Calculations on GaAl2P3 in Immm with DFT-PBEsol yield a DOS within ~0.2 eV of EF of 0.426 states/eV per atom, a GH of 38.45 GPa, a Young's modulus (Voigt–Reuss–Hill average) of 102.7 GPa, a polycrystalline Poisson's ratio ν (Hill average) of 0.336, a polycrystalline longitudinal elastic wave velocity vl of 6.485 km s⁻¹ and an isotropic aggregate VS of 3.222 km s⁻¹.

Calculations on hexagonal Hf2SiN in P6_3/mmc with HSE12s yield a DOS within ~0.2 eV of EF of 0.292 states/eV per atom.

With DFT-r2SCAN, we obtain for cubic Ag4PdSc in F-43m a DOS within ~0.2 eV of EF of 0.692 states/eV per atom, an orientationally averaged unscreened plasma frequency of 4.760 eV and a direction-averaged ρλ of 11.53 10⁻¹⁶ Ω m².

With DFT-PBEsol, we obtain for full-Heusler GaNi2Nb a DOS within ~0.2 eV of EF of 0.608 states/eV per atom, an avg. Fermi velocity vF of 3.217 10⁵ m/s, an orientationally averaged unscreened plasma frequency of 3.783 eV and a direction-averaged ρλ of 12.78 10⁻¹⁶ Ω m².

With DFT-HSE06, we obtain for rhombohedral GaTa2C in R3m a DOS within ~0.2 eV of EF of 0.295 states/eV per atom and an avg. Fermi velocity vF of 6.434 10⁵ m/s.

Calculations on cubic Cu3AsSe4 in P-43m (under 1 GPa) with DFT-PBEsol yield a DOS within ~0.2 eV of EF of 0.394 states/eV per atom.

With optPBE-vdW, we obtain for orthorhombic AlAgTa in Imma a DOS within ~0.2 eV of EF of 0.541 states/eV per atom.

Calculations on trigonal Hf3S2Se3Te in P3m1 (-2.4% biaxial strain parallel to (0001), zero out-of-plane strain) with TASK yield a DOS within ~0.2 eV of EF of 0.148 states/eV per atom.

Calculations on tetragonal BiNbTi2 in P4/mmm with LAK yield a DOS within ~0.2 eV of EF of 0.836 states/eV per atom and an avg. Fermi velocity vF of 3.165 10⁵ m/s.

Calculations on monoclinic Cd3InZn in Cm (using the ZnInGa3 cell parameters) with DFT-PBEsol yield a DOS within ~0.2 eV of EF of 0.402 states/eV per atom.

Calculations on WC-type ruthenium monoboride with LAK yield a DOS within ~0.2 eV of EF of 0.272 states/eV per atom and an avg. Fermi velocity vF of 6.819 10⁵ m/s.

With r2SCAN+SOC, we obtain for hexagonal SnTi4PN2 in P-6m2 a DOS within ~0.2 eV of EF of 0.528 states/eV per atom.

With DFT-PBEsol, we obtain for orthorhombic IrPd5Mo2 in Amm2 a DOS within ~0.2 eV of EF of 0.782 states/eV per atom.

Calculations on TaCu2In in Fm-3m (+2% biaxial strain in the (110) plane) with DFT-PBEsol yield a DOS within ~0.2 eV of EF of 0.499 states/eV per atom, an avg. Fermi velocity vF of 3.412 10⁵ m/s, an elastic strain energy of 8.285 meV atom⁻¹ and a mean biaxial stress (tension positive) of 4.378 GPa.

With DFT-HSE06, we obtain for monoclinic AlPt2Ni2 in C2/m a DOS within ~0.2 eV of EF of 0.618 states/eV per atom, a GH of 58.47 GPa, a Young's modulus (Voigt–Reuss–Hill average) of 159.8 GPa, a polycrystalline Poisson's ratio ν (Hill average) of 0.366, a polycrystalline longitudinal elastic wave velocity vl of 4.501 km s⁻¹ and an isotropic aggregate VS of 2.068 km s⁻¹.

Calculations on trigonal PtSeTe in P-3m1 with DFT-PBEsol yield a DOS within ~0.2 eV of EF of 0.426 states/eV per atom.

With r2SCAN+SOC, we obtain for rhombohedral Sn4CuPd2 in R-3m (under 3 GPa) a DOS within ~0.2 eV of EF of 0.334 states/eV per atom.

With DFT-PBEsol, we obtain for rhombohedral In4BAs4Sb in R3m a DOS within ~0.2 eV of EF of 0.089 states/eV per atom.

With OFR2, we obtain for orthorhombic AlTa in Cmmm a DOS within ~0.2 eV of EF of 0.360 states/eV per atom and an avg. Fermi velocity vF of 5.815 10⁵ m/s.

With DFT-r2SCAN, we obtain for hexagonal GaLa2Si2Ge in P-6m2 (using the La2GaAl2Ge cell parameters) a DOS within ~0.2 eV of EF of 0.622 states/eV per atom, an orientationally averaged unscreened plasma frequency of 4.395 eV, an in-plane Drude plasma frequency of 4.811 eV, a c-axis unscreened plasma energy of 3.414 eV, a direction-averaged ρλ of 14.21 10⁻¹⁶ Ω m² and an ab-plane ρ × λ of 12.36 10⁻¹⁶ Ω m².

With optB86b-vdW, we obtain for tetragonal Al5CoW in P4/mmm a DOS within ~0.2 eV of EF of 0.622 states/eV per atom.

Calculations on BaNiSn3 in I4mm with r2SCAN+SOC yield a DOS within ~0.2 eV of EF of 0.355 states/eV per atom.

Calculations on monoclinic AlZnCu4 in C2/m with DFT-HSE06 yield a DOS within ~0.2 eV of EF of 0.217 states/eV per atom.

With rev-vdW-DF2, we obtain for tetragonal La2CaSiN in P4/mmm a DOS within ~0.2 eV of EF of 0.418 states/eV per atom.

Calculations on Ti2AuNiAl2 in P-6m2 with LAK yield a DOS within ~0.2 eV of EF of 0.881 states/eV per atom.

With DFT-HSE06, we obtain for Sr2Cu3Ge in R-3m (on the lattice of Sr2Pd3Ge) a DOS within ~0.2 eV of EF of 0.376 states/eV per atom.

With HISS+SOC, we obtain for NbGe2 in I4/mmm a DOS within ~0.2 eV of EF of 0.231 states/eV per atom and an avg. Fermi velocity vF of 9.056 10⁵ m/s.

Calculations on orthorhombic ordered YP0.75Sb0.25 in Cmmm with r2SCAN+SOC yield a DOS within ~0.2 eV of EF of 0.086 states/eV per atom.

Calculations on In3AlN3Sb in P3m1 (on the lattice of In3AlN3As) with LAK yield a DOS within ~0.2 eV of EF of 0.111 states/eV per atom.

Calculations on hexagonal CdMgBa in P-6m2 (using the BaMgAg cell parameters) with revTPSS yield a DOS within ~0.2 eV of EF of 1.108 states/eV per atom and an avg. Fermi velocity vF of 3.798 10⁵ m/s.

With BEEF-vdW, we obtain for tetragonal ordered W0.5Mo2.5Pt in P-4m2 (remark: doubtful) a DOS within ~0.2 eV of EF of 1.070 states/eV per atom.

With HISS, we obtain for tetragonal Sn2NbTa2 in P4/mbm a DOS within ~0.2 eV of EF of 0.451 states/eV per atom.